DFT results

HSE06 predicts that Nb1 O8 Ti2 V1 (space group #47) has a calculated band gap of 0.00 eV.

HSE06 gives Co1 Li1 Pb1 Zr1 (space group #216) a calculated band gap of 1.41 eV.

PBEsol gives Fe4 Pd3 Pt1 (space group #139) (without spin polarization) a calculated band gap of 0.00 eV.

TASK predicts that C6H16Al2Cl4N2 (space group #2) (P = 1 GPa) has a calculated band gap of 7.79 eV.